First-principles data

- CaFCl [P63/mmc], (11-20) surface, 5.9 Å film: PBE ionization potential 6.7 eV
- indium antimonide InSb, (110)-oriented film, thickness ~9 Å, As replacing the outermost Sb atoms: r2SCAN ionization potential 4.9 eV
- lead zinc oxide PbZnO2 [P4mm, #99], 2D slab, 1-layer: rVV10 (remark: doubtful) ionization potential 4.5 eV
- (010) TiSiN2O surface [Cc, #9], d_slab = 5.8 Å: r2SCAN ionization potential 5.4 eV
- (11-20) Si2GeSn surface [R3m, #160], H-terminated 4.1 Å slab: PBEsol ionization potential 5.0 eV
- cadmium chloride CdCl2 [R-3m, #166], 2D slab, 3-layer slab: PBE+D3(BJ) ionization potential 8.0 eV
- Bi2S3, sheet: PBE+D3(BJ) ionization potential 6.4 eV
- zinc tin oxide ZnSnO3 [C2/m, #12], (001) facet, d_slab = 5.9 Å: PBE+D3(BJ) ionization potential 7.4 eV